DFT results

1. magnesium substituted for tungsten at the (114)[11̄0] symmetrical tilt grain boundary in C11b-structured WSi₂, W substitutional site, 2.5 Å off the boundary plane, 1 solute/0.82 nm²: DFT (r2SCAN) (remark: not checked against measurements) segregation energy from substitutional solution in the WSi₂ bulk (negative when the solute is bound) -0.97 eV
2. Si₃N₄/GaN stack with interfaces on the polar GaN faces, N atom (bonded to 2 Si at 1.68 to 1.72 Å and 1 Ga at 1.91 Å; 2.7 Å from the defect's centre; 1.1 Å into the amorphous Si3N4 from the interface at the Ga face (0001) of GaN) at an N dangling bond (backed by two Si and one Ga) (charge -1; 1.2 Å into the amorphous Si3N4 from the interface at the Ga face (0001) of GaN) in a stack: r²SCAN ΔSCF on HSE06 geometries (remark: atoms' shifts narrowly missed their lab check; one small model of the interface; includes this model's interface dipole) shift in the nitrogen 1s core-electron binding energy from its mean inside the pristine GaN -1.11 eV